Simulation summary

formula & space group & system & functional & remark & result \\
\hline
TiSrSi$_2$O$_7$ & Cmcm & In$_{\mathrm{Ti}}$ center, 1 out of 4 & r2SCAN+rVV10 & - & net spin moment of the cell 1 μB; largest spin moment on one atom 0.870 μB \\
AgCoF4 & P2/m & Rh substituting for Co, 1 in 4 & r2SCAN & - & net spin moment of the cell 4.056 μB; largest spin moment on one atom 3.106 μB \\
Ga$_4$Ti$_2$Dy & I4/mmm & Va$_{\mathrm{Ti}}^{×}$ center, supercell of 28 atoms & MGGAC & doubtful & net spin moment of the cell 25.26 μB \\
chalcopyrite CdSiAs2 & I-42d & Hf substituting for Cd, 1 in 10 & PBEsol & - & net spin moment of the cell 1.926 μB; largest spin moment on one atom 0.576 μB \\
CrBa$_5$N$_5$ & C2/m & La$_{\mathrm{Ba}}$ center (site 2 of 4), 1 out of 20 & r2SCAN & - & net spin moment of the cell 1 μB; largest spin moment on one atom 0.042 μB \\
ThCs$_2$Cl$_6$ & P$\bar{3}$m1 & Cl$_{\mathrm{i}}^{×}$ center, supercell of 27 atoms & r2SCAN+rVV10 & - & net spin moment of the cell 1 μB; largest spin moment on one atom 0.350 μB \\
Al$_4$In$_2$As$_3$Sb$_3$ & P3m1 & Va$_{\mathrm{In}}^{×}$ center (next to 4 As), supercell of 48 atoms & EV93 & doubtful: the moment doesn't fit the electron count, so bands are partly filled on this k-mesh & net spin moment of the cell 1.226 μB; largest spin moment on one atom 0.285 μB \\
ZnGaAlS4 & I-4 & Tl substituting for Zn, 1 in 5 & r2SCAN+D3(BJ)-ATM & - & net spin moment of the cell 1 μB; largest spin moment on one atom 0.218 μB \\
Mg$_2$Ge$_3$O$_8$ & P6$_3$mc & Cu$_{\mathrm{Mg}}$ center (4-fold site), 1 out of 4 & r2SCAN & - & net spin moment of the cell 1 μB; largest spin moment on one atom 0.648 μB \\
PbN3Cl & P21/m & S substituting for Cl, 1 in 6 & HSE06 & doubtful & net spin moment of the cell 1 μB \\
wurtzite magnesium telluride & - & Mg-site vanadium, 1 out of 18 & EV93 & - & net spin moment of the cell 3.005 μB; largest spin moment on one atom 2.595 μB \\
CuSeO4 & C2/c & Nb substituting for Se, 1 in 6 & PBEsol & - & net spin moment of the cell 5 μB; largest spin moment on one atom 0.606 μB \\
MnBaS$_2$O$_8$ & P321 & Va$_{\mathrm{O}}^{×}$ center (3-fold site), supercell of 36 atoms & HSE06 & - & net spin moment of the cell 15 μB; largest spin moment on one atom 4.430 μB \\
scheelite-type scandium orthovanadate & - & Ga$_{\mathrm{V}}$ center, 1 out of 8 & r2SCAN+rVV10 & - & net spin moment of the cell 2 μB; largest spin moment on one atom 0.304 μB \\
dicalcium stannate (Ca$_2$SnO$_4$) & Pbam & Mn$_{\mathrm{Sn}}$ center, 1 out of 8 & TASK & - & net spin moment of the cell 3 μB; largest spin moment on one atom 3.198 μB \\
GaIn$_2$P$_3$ & Pmm2 & Ge$_{\mathrm{P}}$ center (site 4 of 4), 1 out of 12 & r2SCAN & doubtful & net spin moment of the cell 0.194 μB; largest spin moment on one atom 0.027 μB \\
RhFe$_4$Ta & F$\bar{4}$3m & - & v2-sregTM & - & net spin moment of the cell 28.96 μB; largest spin moment on one atom 1.813 μB \\
Mg2FeH6 & Fm-3m & neutral H vacancy, 36-atom cell & PBEsol & - & net spin moment of the cell 1 μB; largest spin moment on one atom 0.490 μB \\
Ba3Ti2SnO9 & P-3m1 & neutral Ba vacancy (site 2 of 2), 30-atom cell & PBEsol+U & - & net spin moment of the cell 1.996 μB; largest spin moment on one atom 0.508 μB \\
Al$_2$GaInN$_4$ & I$\bar{4}$2m & Mg$_{\mathrm{Al}}$ center, 1 out of 8 & r2SCAN+D3(BJ) & - & net spin moment of the cell 0.926 μB; largest spin moment on one atom 0.131 μB \\
Cu$_2$LaO$_4$ & I4$_1$/a & Ag$_{\mathrm{Cu}}$ center, 1 out of 8 & r2SCAN & - & net spin moment of the cell 4 μB \\
Ga$_8$P$_5$As$_3$ & P3m1 & Ge$_{\mathrm{Ga}}$ center (site 2 of 8), 1 out of 24 & r2SCAN & doubtful & net spin moment of the cell 0.250 μB; largest spin moment on one atom 0.039 μB \\
m-gallium(II) telluride & - & Hg$_{\mathrm{Ga}}$ center (site 1 of 3), 1 out of 18 & LDA & doubtful & net spin moment of the cell 0.000 μB; largest spin moment on one atom 0.000 μB \\
Zn$_5$HgS$_6$ & P3m1 & P$_{\mathrm{S}}$ center (site 5 of 6), 1 out of 24 & r2SCAN+D3(BJ)-ATM & doubtful: the moment doesn't fit the electron count, so bands are partly filled on this k-mesh & net spin moment of the cell 0.556 μB; largest spin moment on one atom 0.131 μB \\
rhombohedral double perovskite TaBiBa$_2$O$_6$ & - & Sn$_{\mathrm{Ta}}$ center, 1 out of 4 & r2SCAN+D3(BJ) & doubtful & net spin moment of the cell 1 μB \\
reidite (zirconium orthosilicate) & - & Cu$_{\mathrm{Zr}}$ center, 1 out of 8 & TM & - & net spin moment of the cell 2.999 μB; largest spin moment on one atom 0.914 μB \\
lanthanum stannate pyrochlore & - & Rh$_{\mathrm{Sn}}$ center, 1 out of 8 & PBEsol & - & net spin moment of the cell 1 μB; largest spin moment on one atom 0.566 μB \\
MnNaRb$_2$O$_4$ & P2$_1$/m & S$_{\mathrm{O}}$ center (site 1 of 3), 1 out of 16 & r2SCAN & - & net spin moment of the cell 8 μB; largest spin moment on one atom 1.549 μB \\
Sn$_3$Si$_3$N$_8$ & C2 & Va$_{\mathrm{N}}^{×}$ center (site 3 of 4), supercell of 28 atoms & r2SCAN & - & net spin moment of the cell 1 μB; largest spin moment on one atom 0.169 μB \\
6H-zinc(II) sulfide & P6$_3$mc & Si$_{\mathrm{S}}$ center (site 1 of 3), 1 out of 24 & PBEsol & doubtful: the moment doesn't fit the electron count, so bands are partly filled on this k-mesh & net spin moment of the cell 0.625 μB; largest spin moment on one atom 0.148 μB \\
SrBiSe2F & - & Ge substituting for Bi in a sheet, 1 in 4 & PBEsol & doubtful & net spin moment of the cell 0.110 μB; largest spin moment on one atom 0.021 μB \\
Hf4ZrSSe9 & P3m1 & neutral H interstitial, 45-atom cell & r2SCAN+D3(BJ) & doubtful & net spin moment of the cell 0.469 μB; largest spin moment on one atom 0.060 μB \\